anatase iridium oxide in No. 141 by WC -> near-Fermi-level density of states (DOS, window half-width ≈ 0.2 eV) 0.590 states/eV per atom
hexagonal In2Bi in No. 187 by GGA-PBEsol -> near-Fermi-level density of states (DOS, window half-width ≈ 0.2 eV) 0.463 states/eV per atom, mean Fermi velocity ⟨v_F⟩ 10.09 10⁵ m/s
monoclinic ordered Hf0.8Ti0.2C in No. 12, (100) surface plane, 13.9 Å thick film by GGA-PBE -> near-Fermi-level density of states (DOS, window half-width ≈ 0.2 eV) 0.343 states/eV per atom
2H-silver, (0001) surface plane, 11.8 Å thick film by SCC-DFTB (tight binding) -> near-Fermi-level density of states (DOS, window half-width ≈ 0.2 eV) 0.362 states/eV per atom